[r²SCAN with HSE06 band edges] LaO8RbW2 [C2/m], W monovacancy, Wyck. 4i, x/a = 0.3, y/b = 0, z/c = 0.07: number of singly occupied orbitals in the +4 charge state = 2
[r²SCAN with HSE06 band edges] Ca4N4Si [P2_1/c], Si monovacancy: number of singly occupied orbitals in the 0 charge state = 2
[r²SCAN+rVV10 with HSE06 band edges] Se4Tl3V [I-43m], Br-on-Se substitution (remark: further charges may be stable): number of singly occupied orbitals in the -1 charge state = 2
[r²SCAN+rVV10 with HSE06 band edges] ordered Ga0.5Al0.5Sb [P-4m2], Al monovacancy: number of singly occupied orbitals in the +3 charge state = 0.00
[r²SCAN with HSE06 band edges] Bi4O11V2 [P-1], Ni-on-vanadium substitution: number of singly occupied orbitals in the +3 charge state = 2
[r²SCAN with HSE06 band edges] ekanite (Ca2O20Si8Th), Nb-on-Th substitution: number of singly occupied orbitals in the -1 charge state = 2
[r²SCAN with HSE06 band edges] AlCaFO4Si [C2/c], Si monovacancy: number of singly occupied orbitals in the +4 charge state = 4
[r²SCAN+rVV10 with HSE06 band edges] hexagonal antiperovskite Ba3NSb, Ba monovacancy: number of singly occupied orbitals in the +2 charge state = 2
[r²SCAN with HSE06 band edges] β-Ga2O3 [C2/m], interstitial O: number of singly occupied orbitals in the +2 charge state = 0.00
[r²SCAN with HSE06 band edges] CaMg(AsO4)F [C2/c], As vacancy: number of singly occupied orbitals in the +3 charge state = 2
[r²SCAN with HSE06 band edges] As2O8SrZn2 [P2_1/c], As monovacancy, crystallographic site 4e, x/a = 0.45, y/b = 0.7, z/c = 0.06: number of singly occupied orbitals in the +3 charge state = 2
[r²SCAN with HSE06 band edges] Bi2O6S [C2/c], Ni-on-Bi substitution: number of singly occupied orbitals in the +3 charge state = 2